Calculated properties

When a neutral N-on-P antisite (site 1 of 2) in Ga7N2P2As3 in P1 (28-atom cell) is calculated with r2SCAN, the mean outward shift of the defect site's first shell of neighbours is -0.288 Å and the largest shift of a host atom is 0.376 Å.

When a sheet of W2S3Se in P21/m (2 layers) is calculated with LDA, the electron affinity is 3.93 eV.

When Bi substituting for Ge (site 1 of 3) in ZrTiNi2Ge4 in P4mm (1 in 16) is calculated with PBEsol, the density of states within about 0.4 eV of the Fermi level is 0.674 states/eV per atom.

We ran r2SCAN on Sn substituting for Ge in FeAlGe in I4mm (1 in 9) and found that its substitution energy is 0.97 eV.

When silicon substituting for oxygen (4-fold site) in tetragonal SrTiO3 in I4/mcm (sublattice concentration 1/24) is calculated with PBEsol, the net spin moment of the cell is 2 μB and the largest spin moment on one atom is 0.580 μB.

We ran PET-OMat-S (machine-learned potential) on a (11-20)-oriented trigonal ordered Hg0.25Zn0.75S0.75Te0.25 surface in P3m1 (film 10.0 angstroms in thickness) and found that its surface energy is 0.12 J/m².

When a neutral interstitial hydrogen atom in trigonal TlCdSbCl6 in P312 (27-atom supercell, referenced to the pure elements) is calculated with HSE06 (remark: doubtful: it includes the strain energy of another functional's geometry), the formation energy is 1.45 eV.

When a neutral N vacancy in LaZnAsN in P63mc (32-atom cell, from the pure elements) is calculated with PBEsol, the formation energy is -1.05 eV.